Ag2MgTiSe4 [I-4], holes
functional: HSE06 with spin–orbit coupling
absolute Seebeck coefficient S(T = 900 K) at doping level N = 1e+18 cm⁻³: 765 μV K⁻¹
absolute Seebeck coefficient S(T = 900 K) at doping level N = 1e+19 cm⁻³: 567 μV K⁻¹
absolute Seebeck coefficient S(T = 900 K) at doping level N = 1e+20 cm⁻³: 370 μV K⁻¹
absolute Seebeck coefficient S(T = 900 K) at doping level N = 1e+21 cm⁻³: 180 μV K⁻¹